Simulation summary

r2SCAN+rVV10 gives a single Mo adatom on monolayer h-BN under 1.5% of biaxial tension a distance to the nearest B atom (at the easiest hop's saddle) of 3.00 Å, a height above the clean surface's outermost atom (at the easiest hop's saddle) of 2.96 Å, a Bader charge (at the easiest hop's saddle) of 0.07 e and a magnitude of its Hirshfeld spin moment (at the easiest hop's saddle) of 5.68 μB.